{"compound": "HZO (HfZrO4)", "space_group": "Pc, monoclinic", "system": "substitutional Mg impurity at the Hf site next to a substitutional W impurity at the Hf site (Mg_{Hf}–W_{Hf}), ordered alloy, lowest-energy configuration for each charge state", "method": "r2SCAN", "remark": "its two charges lie on unlike sites or axes; not checked against measurements", "(−/0) level relative to the valence band maximum [eV]": 2.82, "pressure coefficient of the (0/-1) transition level relative to the valence band maximum [meV/GPa]": 4, "pressure coefficient of the depth of the (0/-1) charge transition level below the conduction band edge [meV/GPa]": 9}